With ωB97M-V//ωB97X-D3(BJ), we obtain for the gas-phase reaction Hf(MeCp)2(CH3)2 + cyclo[OSiH2OSiH2OSiH2] → Hf(OSiH2OSiH2OSiH2(cyclo[C(CH3)CHCHCHCH]))(MeCp)(CH3)2 (second reactant: a molecular model of a siloxane ring of three Si; surface modeled: silica) (remark: not checked against measurements) a 298 K reaction enthalpy of 59.7 kJ mol⁻¹, a ΔG of reaction at 100 °C and 1 bar of 114.3 kJ mol⁻¹, a ΔG of reaction at 200 °C and 1 bar of 130.5 kJ mol⁻¹, a ΔG of reaction at 300 °C and 1 bar of 146.7 kJ mol⁻¹ and a ΔG of reaction at 400 °C and 1 bar of 162.8 kJ mol⁻¹.
Calculations on the band of the umbrella of CH3 bonded to Si (3 modes per cell) at the reacting site after the step SiMe3Cl → SiMe3* + Cl* on bare Si(100), with buckled dimers (p(2×2)) (1.2 nm² cell) with r²SCAN+rVV10 (remark: not checked against measurements; the product may have lower forms) yield an out-of-plane IR intensity per cell of 6.5 km/mol.
With r²SCAN+rVV10, we obtain for HfS2 (P-3m1) with 2.08% of the S sites occupied by Br (6.2×10²⁰ cm⁻³) (layered bulk, q = 0 dopants in a periodic supercell, cell fixed at the host r2SCAN+rVV10 lattice, dopant site 3m) (remark: not checked against measurements) an interatomic distance from Br averaged over its first nearest neighbors (1NN) of 2.804 Å, a displacement of the Br atom from its ideal lattice site of 0.17 Å and an avg. NN bond length of the replaced host atom (undoped) of 2.539 Å.
With r²SCAN-D4//ωB97X-D3(BJ), we obtain for the gas-phase reaction MoH2Cp2 + SiCl(OSiH3)3 → MoHCp2Cl + SiH(OSiH3)3 (second reactant: a molecular model of a chloride; surface modeled: silica) (remark: not checked against measurements) an enthalpy of activation at 298 K (singlet pathway, from separated reactants) of 138.5 kJ mol⁻¹.
Calculations on an O atom (in C3H9OSi; bonded to C and Si; accepting an H bond from O) of the adsorbed product of the step O-H* + SiHMe(OEt)2 → O-SiHMe(OEt)* + EtOH on SiO2 (amorphous, 4.1 surface OH per nm²) (θ = 0.69 nm⁻²) with PBEsol ΔSCF on r²SCAN+rVV10 geometries (remark: its lab check passed, but had no case like this; one small patch, and a learned potential made the glass; the surface is metastable, as it has a lower form; the product may have lower forms) yield an O 1s binding energy (referenced to the vacuum level of the adsorbate-free surface, calibrated to one measured line) of 538.17 eV and an O 1s BE shift from the substrate signal of 0.01 eV.
Calculations on an O atom (bonded to 1 Ga and 2 Zn; 1.69 Å from the defect) at interstitial H (charge +1; as a hydroxyl; nearest metals Zn at 2.4 Å, Ga at 2.4 Å, Zn at 2.6 Å, In at 2.7 Å and Ga at 2.8 Å) in amorphous indium gallium zinc oxide with an atomic ratio of In:Ga:Zn = 1:1:4 with r2SCAN (remark: not checked against measurements; a learned potential made the glass; includes a lasting rearrangement of the glass; without the cell's charged background, about 0.2 eV higher per unit of positive charge; with the core hole its sign may differ) yield an initial-state O 1s binding energy relative to the average for oxygen in the defect-free film of 0.57 eV and a ΔEB(O 1s, initial state) with respect to the same site in the defect-free cell of 0.62 eV.
Calculations on the reaction Ir(C2H4)2(Cp)* → Ir(C2H4)(Cp)* + C2H4* on Ir(211) precovered with 4.4 CO per nm² (lateral cell area: 1.82 nm²) with r²SCAN+rVV10//rev-vdW-DF2 (remark: the same calculation in rev-vdW-DF2 missed its lab check on clean surfaces' barriers; the barrier may be far too high, as the path may not begin at the reactant's lowest pose; the clean surface was searched harder than the layer; the clean surface's cell may differ in width; the clean surface's value is doubtful) yield a TS energy shift, covered minus clean surface, gas-referenced of 2.03 eV.
Calculations on W on Hf's site next to a vacancy of O in HfZrO4 (space group Pc) (polar orthorhombic phase, Hf and Zr in alternate (001) planes, charge -1, spin 1/2, on the O site with 1 Hf and 2 Zr at a mean 2.11 Å, about C1 symmetry, nucleus: O with 1 Hf at 2.06 Å, 1 W at 2.06 Å and 1 Zr at 2.26 Å, 2.06 Å from the atom with the most spin) with HSE06 (remark: this charge is never the stable one; the ground state is unsure) yield an isotropic ¹⁷O hyperfine constant A_iso of -2.00 MHz, a ¹⁷O anisotropic HFCC A_aniso (A∥ = A_iso + 2A_aniso) of -6.73 MHz, a Voronoi spin population of the atom of 0.058 electrons and a Np↑ − Np↓ in the atom's PAW sphere of 0.018 electrons.
Calculations on the transition state of the gas-phase protolysis Hf(N(CH3)2)3Cp + N2H4 → Hf(N(CH3)2)3(NH2NH) + CpH (singlet path) with ωB97X-D3(BJ) yield a length of the breaking Hf–C bond of 2.99 Å, a Mayer bond order of the scissile hafnium–carbon bond of 0.40, a length of the breaking H–N bond of 1.42 Å, a Mayer bond order of the scissile hydrogen–nitrogen bond of 0.33, a length of the forming Hf–N bond of 2.18 Å and a Hf–N Mayer bond order (forming bond) of 0.94.
With PBEsol + harmonic transition-state theory on rescaled r²SCAN geometries and vibrations, we obtain for diffusion of interstitial O in Mo2C (space group Pbcn) (direction of minimum diffusion coefficient: [100]) (remark: not checked against measurements; the lowest interstitial has a host atom off its site, which may take a high barrier to reach; in the undisturbed crystal it would dissolve less, bind to vacancies more strongly and perhaps move faster; most of the impurity would be trapped at vacancies, so a measured diffusivity would be lower; reaching this path from the most stable site may cost more) a base-10 logarithm of the diffusivity D (m²/s) at 100 °C of -33.7, a base-10 logarithm of the diffusivity D (m²/s) at 400 °C of -21.6, a base-10 logarithm of the diffusivity D (m²/s) at 800 °C of -16.0, an apparent activation energy of the diffusion coefficient at 400 °C of 2.01 eV and a log10 of the diffusion pre-exponential factor D0 (m²/s) at 400 °C of -6.6.
Calculations on a neutral Se atom on Ge's site in Cl-covered Ge(001)-2×1 (1.28 nm² cell) with r²SCAN+rVV10 (remark: this method missed its lab check; includes a rearrangement of the surface) yield an E_seg(9→3), site below a dimer row, negative = favourable of -0.76 eV.
Calculations on Ca on In's site in bixbyite In2O3 (space group Ia-3) (C2-symmetric In site, charge -1) with r²SCAN + T-matrix (remark: not checked against measurements; the defect's scattering is probably a little low; a charged defect's resonance can depend on the cell's size) yield a lowest frequency of resonant phonon scattering, identified from phase shifts, sharp or broad of 4.8 THz.
With harmonic transition-state theory on RPBE//rev-vdW-DF2, we obtain for the reaction NiCp(NO)* → Ni(Cp)* + NO* on Al/Ni-terminated NiAl(110) precovered with 12.8 Al per nm² (lateral cell area: 0.94 nm²) (remark: the surface itself rearranges; may be too fast, as any rise to the separated fragments isn't counted) a log10(k1/s⁻¹), forward step, T = 200 °C of 4.2, a log10(k1/s⁻¹), forward step, T = 300 °C of 5.6, a log10(k1/s⁻¹), forward step, T = 400 °C of 6.6 and a log10 of the reactive uptake coefficient per gas-surface collision at T = 300 °C of 0.0.
With r²SCAN ΔSCF on HSE06 geometries, we obtain for an O atom (bonded to 2 Si at 1.64 to 1.65 Å with an angle of 115°; 4.7 Å from the defect's centre; 1.4 Å into the amorphous SiO2 from the interface) at an O vacancy (charge 0; 5.2 Å into the amorphous SiO2 from the interface) in a stack of layer of SiO2 on top of Si3N4 (remark: atoms' shifts narrowly missed their lab check; one small model of the interface) a change in the same atom's O 1s binding energy on introducing the defect of 0.02 eV.
Calculations on a surface Ti atom (bonded to 8 Si, and to F of the adsorbate; 0.1 Å above the adsorbate-free surface's top heavy atom; one of 3 alike) beside reacted TaF5 (split into F4Ta (on Si and Ti) and F (on Ti)) on bare C54-phase TiSi2(001) (θ = 0.64 nm⁻²) with r²SCAN ΔSCF on r²SCAN+rVV10 geometries (remark: its lab check passed, but had no case like this; the thin slab distorts; the surface is metastable, as it has a lower form; other products may be lower) yield a Ti 2p3/2 BE shift from the substrate signal of 0.82 eV, a Ti 2p3/2 BE shift from the substrate line (initial-state part only) of 1.14 eV and a Ti 2p3/2 final-state shift vs. the substrate line of -0.32 eV.
Calculations on Cu on Zn's site next to Mg on Zn's site in wurtzite ZnO (space group P63mc) (charge +1, spin 1, about C1 symmetry) with PBEsol on HSE06 geometries yield a summed spin population Σρ(Cu) of 0.79 electrons, a summed spin population Σρ(Mg) of 0.00 electrons, a summed spin population Σρ(O) of 1.05 electrons and a summed spin population Σρ(Zn) of 0.16 electrons.
With PBEsol, we obtain for a 4-atom Mg cluster on TiN(111), with a full layer of NH in the places of the next N (lowest form found, unreacted with the surface) (remark: the same calculation in r2SCAN+rVV10 missed its lab check; an idealized termination) an Eb = [n E_adatom/slab − E_cluster/slab − (n − 1) E_slab]/n of 0.01 eV, an energy to remove one atom from the cluster as an isolated adatom of -0.29 eV, a ΔE per atom relative to bulk metal of 0.10 eV, a binding energy per atom relative to free atoms (positive = bound) of 1.62 eV and a splitting energy into 2-atom + 2-atom adsorbed clusters of -0.28 eV.
Calculations on the gas-phase protolysis NbH3Cp2 + CH3OH → NbH2(CH3O)Cp2 + H2 with ωB97M-V//ωB97X-D3(BJ) (remark: this method missed its lab check on activation energies) yield an enthalpy of activation at 298 K (singlet pathway, from separated reactants) of 149.2 kJ mol⁻¹.
With r2SCAN, we obtain for cleavage fracture on a (111) plane decorated with Ag_Rh substitutional defects in Rh (space group Fm-3m) (4.0 Ag atoms/nm² (1 per 4 primitive surface cells), charge-neutral supercell, cleaved between atomic layers 2.19 Å apart) (remark: this method missed its lab check; r2SCAN probably overstates the clean faces' magnetism) a change in relaxed cleavage energy per silver atom (energy of segregation from the crystal to the cleaved surface, negative means embrittlement) of -1.02 eV and a relative change in relaxed W_sep vs. the pure crystal of -14.3 %.
Calculations on an In atom (bonded to 5 O; to 6 O without the defect; 1.91 Å from the defect) at an O vacancy with one H 3.1 Å away (charge -1; as H on metal; the missing O was bonded to 4 In; the metals nearest to the vacant site are In at 1.7 Å, In at 1.9 Å, In at 2.2 Å, In at 3.1 Å and In at 3.7 Å) in amorphous In-Ga-Zn oxide (In:Ga:Zn = 10:1:1) with r2SCAN (remark: not checked against measurements; a learned potential made the glass; it may ionize in a larger cell; metals trap two of the electrons, and in HSE06 such forms are almost never as stable as charge +1; without the cell's charged background, about 0.2 eV higher per unit of positive charge; with the core hole its sign may differ) yield an initial-state In 1s binding energy relative to the average for indium in the defect-free film of 0.19 eV and a ΔEB(In 1s, initial state) with respect to the same site in the defect-free cell of 0.20 eV.
Calculations on GaP (F-43m) with Te on 1.56% of the P sites (3.9×10²⁰ cm⁻³) (periodic array of neutral dopants, at the undoped r2SCAN lattice, no spin-orbit coupling) with LAK on r²SCAN geometries (remark: the same calculation in HSE06 missed its lab check; the sampled k-points may miss some valleys) yield an EF relative to the VB edge of 2.363 eV, an optical (conductivity) effective mass of electrons of 0.400 m0 and a ħω_p of 1.15 eV.
Calculations on a Zn atom (bonded to 4 O; 3.75 Å from the defect) at interstitial H (charge -1; as a hydroxyl; nearest metals Ga at 2.5 Å, Zn at 2.5 Å, Ga at 2.6 Å, Ga at 2.7 Å and Ga at 2.9 Å) in amorphous Ga-Zn-O with Ga:Zn = 5:1 with HSE06 on r²SCAN geometries (remark: such values missed their lab check; a learned potential made the glass; metals trap two of the electrons) yield a QCC C_Q for Zn-67 of -22.6 MHz.
With ωB97M-V//ωB97X-D3(BJ), we obtain for the gas-phase protolysis Ti(CH3)2Cp2 + N2H4 → Ti(NH2NH)(CH3)2Cp + CpH (remark: this method missed its lab check on activation energies) an enthalpy of activation at 298 K (singlet pathway, from separated reactants) of 96.7 kJ mol⁻¹.
With r²SCAN+rVV10, we obtain for a gain peak (mostly the O-H stretch of weakly hydrogen-bonded OH bonded to two Al; the lower in wavenumber of 2 such) in the infrared difference spectrum (after less before, reacting groups only, field normal to the surface, 20 cm-1 line width) of the step O-H* + HfBr4 → O-HfBr3* + HBr on hydroxylated α-Al2O3(0001) with a bridging OH density of 15.3 nm⁻² (A_cell = 1.4 nm²) (remark: such values missed their lab check in r2SCAN+rVV10; the product may have lower forms) a ν̃_harm of 3693 cm-1.
Calculations on an O atom (bonded to 1 In and 2 Zn; 2.73 Å from the defect) at an O vacancy holding one H (charge -1; as H on metal; the missing O was bonded to 2 In, 1 Ga and 1 Zn; nearest metals Ga at 2.1 Å, In at 2.2 Å, Zn at 2.2 Å, In at 2.4 Å and Zn at 3.2 Å) in amorphous indium gallium zinc oxide with an atomic ratio of In:Ga:Zn = 1:3:2 with r2SCAN (remark: not checked against measurements; a learned potential made the glass; it may ionize in a larger cell; metals trap two of the electrons, and in HSE06 such forms are almost never as stable as charge +1; without the cell's charged background, about 0.2 eV higher per unit of positive charge; with the core hole its sign may differ) yield an initial-state O 1s binding energy relative to the average for oxygen in the defect-free film of -1.03 eV and a ΔEB(O 1s, initial state) with respect to the same site in the defect-free cell of -0.04 eV.
With RPBE, we obtain for a Ge dangling bond, two Ge and one Si backbonds, near the SiO2/Si0.25Ge0.75(001) interface with relaxed Si0.25Ge0.75 (0.5 Å into the Si0.25Ge0.75 from interface 2, total charge 0, reaction: Ge• + H2O → Ge-OH + H) (remark: one path at one site in one model; the bonds that change differ from those named; the released atom ends up bonded, not free; may include a change elsewhere in the stack; not checked against measurements) a relative energy of the transition state (zero: separated neutral dangling bond and H2O gas molecule) of 1.42 eV and a final-state energy on the reaction path, measured from the unreacted neutral dangling bond and isolated H2O of 0.76 eV.
With PBEsol on HSE06 geometries, we obtain for Al on Ge's site next to a vacancy of O in rutile GeO2 (space group P42/mnm) (charge 0, spin 1/2, about C2v symmetry, nucleus: Ge with 6 O at 1.86 to 1.93 Å, 3.41 Å from the atom with the most spin) (remark: this charge is never the stable one; the isotropic part lacks core polarization) an isotropic ⁷³Ge hyperfine constant of -45.9 MHz and an anisotropic ⁷³Ge hyperfine coupling constant b (A∥ = a + 2b) of -1.41 MHz.
Calculations on GaEt3 adsorbed on W(110), with half a layer of O in threefold hollows (2×1) (coverage 0.88 × 10¹⁴ cm⁻², molecular state) with r²SCAN+rVV10 yield a shortest bond from adsorbate Ga to surface O of 2.26 Å, a largest change in Ga–C bond distance upon adsorption of 0.032 Å and a largest change in C–H bond distance upon adsorption of 0.029 Å.
With ωB97M-V//ωB97X-D3(BJ), we obtain for gaseous Ta(OEt)3 (name: triethoxotantalum) (remark: the ion is at best metastable) a Ta(6s) character of the attached electron's orbital at the anion's equilibrium geometry of 4 % and an O(2p) character of the attached electron's orbital at the anion's equilibrium geometry of 4 %.
With r2SCAN, we obtain for an O atom (neighbours Ga at 1.89 Å (which has 4 O), Ga at 1.97 Å (4 O), Zn at 1.97 Å (4 O), Zn at 2.29 Å (4 O); 2.53 Å from the defect) at an O vacancy holding one H (charge +1; as H on metal; the missing O was bonded to 1 Ga and 3 Zn; nearest metals Zn at 1.7 Å, Zn at 2.0 Å, Ga at 2.1 Å, Zn at 2.9 Å and Ga at 3.4 Å) in amorphous Ga-Zn-O with Ga:Zn = 1:1 (remark: not checked against measurements; a learned potential made the glass; without the cell's charged background, about 0.2 eV higher per unit of positive charge; with the core hole its sign may differ) an initial-state O 1s binding energy relative to the average for oxygen in the defect-free film of 0.05 eV and a ΔEB(O 1s, initial state) with respect to the same site in the defect-free cell of 0.41 eV.
With r²SCAN + T-matrix and Boltzmann transport, we obtain for Nb on Si's site in 4H-SiC (space group P63mc) (4H polytype, quasi-cubic (k) Si site, charge -1, 2 unpaired electrons, no free-carrier scattering, averaged over directions) (remark: this method missed its lab check on dopants that give free carriers; the defect's scattering is probably a little low; leaves out scattering by the defect's spin or reorientation; rough, as its electronic state depends on the k-points) a defect density threshold for 10% suppression of κph at T = 300 K of 1.6e+18 cm⁻³ and a defect density threshold for 50% suppression of κph at T = 300 K of 4.4e+19 cm⁻³.
With r²SCAN+rVV10, we obtain for a substrate-free (01-11) slab of 6 cation planes cut from hexagonal La2O3 (space group P-3m1) (2×1 slab with H2O adsorbed on both sides, 8 per 55 Å² on each, indexed to a 3.9 × 3.9 × 6.1 Å cell) (remark: this method missed its lab check) a surface formation energy (mean of both faces, relative to the crystal and free H2O at 0 K) of -1.53 J/m² and a binding energy per adsorbed H2O relative to the pristine film (negative for favorable binding) of -1.053 eV.